isolated Cu adatom at an Mg-alloyed close-packed step edge on Cu(100) (Mg in alternate edge sites); transition-state theory on r2SCAN+rVV10 (remark: this method missed its lab check on barriers; the search for paths was incomplete; the adatom is metastable, as it's lower once it enters or rearranges the surface; the added element's arrangement is assumed); per-path rate constant for interlayer hopping down the step at 25 °C 4.2 s⁻¹; per-path rate constant for interlayer hopping down the step at 100 °C 1400 s⁻¹; per-path rate constant for interlayer hopping down the step at 250 °C 1e+06 s⁻¹; per-path rate constant for interlayer hopping down the step at 400 °C 4e+07 s⁻¹
a-SiO2 slab with 4.1 surface OH per nm², trichloro(cyclopentadienyl)hafnium adsorbed on a full inhibitor layer of acetic acid (bound by AcOH + OH* → C2H3O2* + H2O; 3.4 per nm²), less one molecule per cell,, 1.45 nm² cell, gas at 10 Pa; transition-state theory on optB88-vdW//r2SCAN+rVV10 (remark: not checked against measurements; one patch of a glass that a learned potential made; the slab has a lower form; with estimated vibrations); log₁₀ of the equilibrium fractional surface coverage of the undissociated molecule at 250 °C, reactions excluded -4.3
an isolated pair of neutral Be and Fe atoms, lowest electronic state found, spin-unrestricted; scalar-relativistic r2SCAN (remark: spin-contaminated, so the true ground state's may differ); net number of unpaired electrons at 1.3 Å 2; net number of unpaired electrons at 1.4 Å 2; net number of unpaired electrons at 1.5 Å 2; net number of unpaired electrons at 1.6 Å 2; net number of unpaired electrons at 2 Å 4
a-In-Zn-O (cation ratio In:Zn = 1:5), Zn atom (neighbours O at 1.97, 1.98 and 1.98 Å; nearest metal Zn at 2.79 Å; 1.88 Å from the defect) at an O vacancy (charge +1; the missing O was bonded to 4 Zn; nearest metals Zn at 1.9 Å, Zn at 1.9 Å, Zn at 2.0 Å, Zn at 2.1 Å and Zn at 3.5 Å); LAK on r2SCAN geometries (remark: not checked against measurements; a learned potential made the glass; it may ionize in a larger cell; the isotropic part lacks core polarization; this form is never the stable one in HSE06); isotropic part of the ⁶⁷Zn hyperfine interaction 166 MHz; ⁶⁷Zn HFC tensor principal value of least magnitude 158 MHz; intermediate-magnitude principal value of the ⁶⁷Zn hyperfine tensor 159 MHz; ⁶⁷Zn hyperfine principal value (largest in magnitude) 180 MHz
polar orthorhombic (Pca21) Hf0.5Zr0.5O2 with Ca on 3.12% of the cation sites and compensating vacancies on 1.56% of the O sites, (001) film at +2% biaxial strain, one quasi-random Zr16Hf15CaO63 cell, single domain, axis 1 the long one and 3 along the polarization as counted from fluorite; LDA (remark: not checked against measurements); second-order elastic constant C44 82 GPa; second-order elastic constant C55 76 GPa; second-order elastic constant C66 106 GPa
gaseous TiBr, name: titanium monobromide; ωB97M-V//ωB97X-D3(BJ); weight of Ti-centered 4s orbitals in the relaxed anion's excess-electron orbital 80 %; weight of Ti-centered 3d orbitals in the relaxed anion's excess-electron orbital 4 %; share of the attached electron's orbital in the relaxed anion not accounted for by the isolated atoms' occupied shells 12 %; r_rms of the extra electron's orbital in the relaxed anion 2.5 Å
the aqueous cleavage of the Ta-O bond of TaO(OH)2-OTaO(OH)2 (a cluster model of Ta2O5) by HCl, 3 further explicit waters, etchant at 1 mol/L, its parts already together, a path on which the metal first binds the new group; ωB97M-V/C-PCM//B3LYP-D4 (remark: this method missed its lab check; includes the metal's uptake of water; the metal may hold too few waters; forms with a further bridge, which can be much lower, were left out); free energy of the pre-reaction complex with respect to the isolated reactants at 25 °C -125.5 kJ/mol; relative Gibbs energy of TS1 (Ta-Cl formation, 25 °C, separated reactants taken as zero) -84.3 kJ/mol; Gibbs energy with respect to the infinitely separated reactants of the intermediate with the bond intact and a new group other than water coordinated to the metal at 25 °C -133.6 kJ/mol; free energy of the product complex with respect to the isolated reactants at 25 °C -107.9 kJ/mol
amorphous InGaZnO4 (cooled at 3 K/ps), O atom (bonded to 2 In, 1 Ga and 1 Zn; 2.51 Å from the defect) at interstitial H (charge -1; as a hydroxyl; nearest metals Zn at 2.3 Å, Ga at 2.3 Å, In at 2.5 Å, Ga at 2.8 Å and In at 2.8 Å); r2SCAN (remark: such values missed their lab check; a learned potential made the glass; it may ionize in a larger cell; metals trap two of the electrons, and in HSE06 such forms are almost never as stable as charge +1; the sign means little, as η is near 1); ¹⁷O quadrupolar coupling constant C_Q 2.85 MHz; quadrupolar asymmetry 0.98